Computed values

Task: estimate the GGA-PBEsol result for cubic perovskite KMnF3 (space group Pm-3m) (spins alternating (001) planes).
Answer: calculated energy band gap 1.3 eV

Q: What does HSE06 give for CdZnSeTe (space group Pmm2)?
A: The calculated energy band gap is 1.3 eV.

Task: estimate the GGA-PBEsol result for a 2D sheet of SnO (uniaxial strain ε$_{yy}$ = +1%, y in-plane and ⊥ shortest lattice vector).
Answer: calculated energy band gap 2.4 eV

Experiment gives Si0.5Ge0.5 (alloy, amorphous) an optical gap of 1.45 eV (film, hydrogenated a-Si,Ge:H, about 50 at.% Ge, glow discharge, Tauc plot).
Q: What does GW (G0W0 from LDA) give for zinc-blende Si$_{0.5}$Ge$_{0.5}$ (space group F-43m)?
A: The calculated energy band gap is 1.0 eV.

Q: What does HSE06 give for Cs$_{2}$CaH$_{2}$Cl$_{2}$ (space group P4/mmm) (lattice parameters set to Rb$_{2}$CaH$_{2}$Cl$_{2}$ values)?
A: The calculated energy band gap is 5.0 eV.

In experiments on GaP0.75As0.25 (alloy, F-43m), the band gap is 2.12 eV (300 K, indirect, single-crystal epitaxial film, optical measurement).
Q: What does GW (G0W0 from PBEsol) give for Ga4P3As (space group Amm2) (at 1.5 GPa)?
A: The calculated energy band gap is 1.9 eV.

Task: estimate the GGA-PBE result for a 2D sheet of MoS$_{2}$ (+2.4% equibiaxial in-plane strain).
Answer: calculated energy band gap 1.1 eV

Q: What does HSE06 give for a 2D sheet of AuCl?
A: The calculated energy band gap is 3.4 eV.

Q: What does LDA give for Cd$_{6}$S$_{3}$Se$_{2}$Te (space group P2/m)?
A: The calculated energy band gap is 0.0 eV.

Experiment gives unstrained Nb2O5 (phase not stated) a band gap of 3.4 eV (approximate).
Task: estimate the r²SCAN result for Nb2O5 (space group Cmmm) (-1% uniaxial strain along [001]).
Answer: calculated energy band gap 2.0 eV

In experiments on ZrSe2 (1T, P-3m1), the band gap is 1.1 eV.
Task: estimate the HSE03 result for ZrSe$_{2}$ (space group Pca2$_{1}$).
Answer: calculated energy band gap 1.1 eV

Q: What does PBE0@PBE give for GaAlSb2 (space group Cm) (-1.6% uniaxial strain along [001])?
A: The calculated energy band gap is 1.5 eV.

In experiments on SrTiO3 (Pm-3m), the band gap is 3.25 eV (perovskite, indirect).
Q: What does GGA-PBE give for cubic SrTiO$_{3}$ (space group Pm-3m)?
A: The calculated energy band gap is 1.9 eV.

Task: estimate the GGA-PBE result for Mn$_{4}$O$_{3}$S$_{3}$ (space group R32) (+3% (0001) biaxial strain) (remark: doubtful: the gap is so narrow that the bands may be crossed or inverted).
Answer: calculated energy band gap 0.1 eV

Task: estimate the LDA (VWN) result for CdFeO$_{2}$ (space group P4/mmm).
Answer: calculated energy band gap 0.0 eV

Q: What does GW (G0W0 from PBE) give for Al$_{3}$P$_{2}$As (space group P3m1) (uniaxially strained by +1% along [0001])?
A: The calculated energy band gap is 1.9 eV.

Task: estimate the GLLB-SC result for CdZnSi$_{2}$O$_{6}$ (space group R3) (+4.5% (0001) biaxial strain).
Answer: calculated energy band gap 4.7 eV

Q: What does HSE06@PBE give for ordered W$_{0.5}$Mo$_{0.5}$O$_{3}$ (space group P4/n) (uniaxially strained by -2.25% along [100])?
A: The calculated energy band gap is 2.5 eV.

Task: estimate the GGA-PBEsol result for TiTa$_{2}$NbO$_{8}$ (space group Immm) (2 GPa).
Answer: calculated energy band gap 0.0 eV

Q: What does r²SCAN give for Pb$_{2}$HfZrO$_{6}$ (space group I4mm)?
A: The calculated energy band gap is 2.6 eV.

Q: What does PBE+D3(BJ) give for SbNbSe4 (space group P-6m2)?
A: The calculated energy band gap is 0.0 eV.

Task: estimate the GGA-PBEsol result for Sc2BiFeO6 (space group Cm) (+1% biaxial strain in the (001) plane).
Answer: calculated energy band gap 1.0 eV

Q: What does LDA give for CuAlCr$_{2}$S$_{6}$ (space group R3)?
A: The calculated energy band gap is 0.0 eV.

Task: estimate the r²SCAN+rVV10 result for La$_{2}$HfN$_{2}$O$_{2}$ (space group P-6m2).
Answer: calculated energy band gap 1.8 eV